{"compound": "hexagonal HfZrCN", "space_group": "P-6m2", "system": "(0001) in-plane biaxial strain of -2%", "method": "DFT (PBE)", "εzz (z normal to the (0001) plane) [%]": 0.796}
{"compound": "hexagonal ordered W₀.₅Mo₀.₅Te₂", "space_group": "P-6m2", "system": "(0001) in-plane biaxial strain of +3%", "method": "rev-vdW-DF2", "εzz (z normal to the (0001) plane) [%]": -1.484}
{"compound": "hexagonal VSSe", "space_group": "P-6m2", "system": "(0001) in-plane biaxial strain of -1%", "method": "PBE+D3(BJ)", "εzz (z normal to the (0001) plane) [%]": 0.505}
{"compound": "rhombohedral PdNi", "space_group": "R-3m", "system": "(0001) in-plane biaxial strain of -2%", "method": "DFT (PBEsol)", "εzz (z normal to the (0001) plane) [%]": 1.529}
{"compound": "Ga6TeS2Se3", "space_group": "P321", "system": "-2.4% biaxial strain in the (0001) plane", "method": "PBE+D3(BJ)", "εzz (z normal to the (0001) plane) [%]": 1.498}
{"compound": "trigonal ordered Sn₀.₂₅Ge₀.₇₅", "space_group": "P-3m1", "system": "(0001) in-plane biaxial strain of +3%", "method": "DFT (PBEsol)", "εzz (z normal to the (0001) plane) [%]": -1.083}
{"compound": "trigonal ordered WS₀.₂₅Se₁.₇₅", "space_group": "P3m1", "system": "(0001) in-plane biaxial strain of +2.4%", "method": "PBE+D3(BJ)", "εzz (z normal to the (0001) plane) [%]": -0.881}
{"compound": "MgCdZn2O4", "space_group": "P3m1", "system": "-0.75% biaxial strain in the (0001) plane", "method": "DFT (PBEsol)", "εzz (z normal to the (0001) plane) [%]": 0.740}
{"compound": "MgZn4O5", "space_group": "P3m1", "system": "+1% biaxial strain in the (0001) plane", "method": "DFT (PBEsol)", "εzz (z normal to the (0001) plane) [%]": -1.075}
{"compound": "rhombohedral LiNbO₃", "space_group": "R3c", "system": "(0001) in-plane biaxial strain of +1.5%", "method": "DFT-LDA", "εzz (z normal to the (0001) plane) [%]": -0.920}
{"compound": "rhombohedral Ti₂TaNbN₄", "space_group": "R3m", "system": "(0001) in-plane biaxial strain of -1.6%", "method": "r2SCAN meta-GGA", "εzz (z normal to the (0001) plane) [%]": 1.710}
{"compound": "trigonal ScInGa₂O₆", "space_group": "P-3m1", "system": "(0001) in-plane biaxial strain of -1%", "method": "DFT (PBEsol)", "εzz (z normal to the (0001) plane) [%]": 1.034}
{"compound": "alpha-W₂C", "space_group": "P-3m1", "system": "(0001) in-plane biaxial strain of -0.8%", "method": "DFT (PBEsol)", "εzz (z normal to the (0001) plane) [%]": 0.771}
{"compound": "rhombohedral ordered CdS₀.₅Se₀.₅", "space_group": "R3m", "system": "(0001) in-plane biaxial strain of -1%", "method": "DFT (PBEsol)", "εzz (z normal to the (0001) plane) [%]": 0.906}
{"compound": "MgS", "space_group": "P63mc", "system": "-3% biaxial strain in the (0001) plane", "method": "DFT (PBEsol)", "εzz (z normal to the (0001) plane) [%]": 2.586}
{"compound": "hexagonal TiAl₃C₃", "space_group": "P6₃/mmc", "system": "(0001) in-plane biaxial strain of +1%", "method": "DFT (PBE)", "εzz (z normal to the (0001) plane) [%]": -0.558}
{"compound": "rhombohedral InGaAsSb", "space_group": "R3m", "system": "(0001) in-plane biaxial strain of +1%", "method": "DFT-LDA", "εzz (z normal to the (0001) plane) [%]": -0.611}
{"compound": "rhombohedral Al₂S₃", "space_group": "R-3c", "system": "(0001) in-plane biaxial strain of +1%", "method": "DFT (PBE)", "εzz (z normal to the (0001) plane) [%]": -0.572}
{"compound": "trigonal Mo₄SSeTe₆", "space_group": "P3m1", "system": "(0001) in-plane biaxial strain of +1.6%", "method": "r2SCAN+rVV10", "εzz (z normal to the (0001) plane) [%]": -0.922}
{"compound": "Li2Zn2PAs", "space_group": "R3m", "system": "+1.2% biaxial strain in the (0001) plane", "method": "DFT (PBE)", "εzz (z normal to the (0001) plane) [%]": -0.504}
{"compound": "δ′-NbN", "space_group": "P63/mmc", "system": "+1% biaxial strain in the (0001) plane", "method": "DFT (PBEsol)", "εzz (z normal to the (0001) plane) [%]": -0.541}
{"compound": "rhombohedral ordered Mg₀.₅Zn₀.₅O", "space_group": "R3m", "system": "(0001) in-plane biaxial strain of +0.8%", "method": "DFT (PBE)", "εzz (z normal to the (0001) plane) [%]": -0.542}
{"compound": "CuPt-ordered In₀.₅Ga₀.₅Sb", "system": "(0001) in-plane biaxial strain of -1.5%", "method": "DFT (PBEsol)", "εzz (z normal to the (0001) plane) [%]": 0.840}
{"compound": "MgZn2O3", "space_group": "P3m1", "system": "+0.75% biaxial strain in the (0001) plane", "method": "DFT (PBE)", "εzz (z normal to the (0001) plane) [%]": -0.537}
{"compound": "rhombohedral CdHgZn₃S₅", "space_group": "R3m", "system": "(0001) in-plane biaxial strain of -0.8%", "method": "r2SCAN meta-GGA", "εzz (z normal to the (0001) plane) [%]": 0.554}
{"compound": "rhombohedral ordered AlAs₀.₅Sb₀.₅", "space_group": "R3m", "system": "(0001) in-plane biaxial strain of +0.75%", "method": "DFT (PBE)", "εzz (z normal to the (0001) plane) [%]": -0.361}
{"compound": "rhombohedral PbSnP₂", "space_group": "R3m", "system": "(0001) in-plane biaxial strain of +3%", "method": "PBE+D3(BJ)", "εzz (z normal to the (0001) plane) [%]": -1.298}
{"compound": "hexagonal Cu₃Sn", "space_group": "P6₃/mmc", "system": "(0001) in-plane biaxial strain of -3%", "method": "DFT-LDA", "εzz (z normal to the (0001) plane) [%]": 3.039}
{"compound": "hexagonal ordered W₀.₅Mo₀.₅N", "space_group": "P6₃/mmc", "system": "(0001) in-plane biaxial strain of +1.6%", "method": "DFT (PBEsol)", "εzz (z normal to the (0001) plane) [%]": -0.950}
{"compound": "trigonal NbWS₃Te", "space_group": "P3m1", "system": "(0001) in-plane biaxial strain of -3%", "method": "PBE+D3(BJ)", "εzz (z normal to the (0001) plane) [%]": 1.812}
{"compound": "alpha-Rh₂O₃", "system": "(0001) in-plane biaxial strain of -0.8%", "method": "DFT (PBE)", "εzz (z normal to the (0001) plane) [%]": 0.986}
{"compound": "MgZnSSe", "space_group": "P3m1", "system": "+1% biaxial strain in the (0001) plane", "method": "DFT (PBE)", "εzz (z normal to the (0001) plane) [%]": -0.696}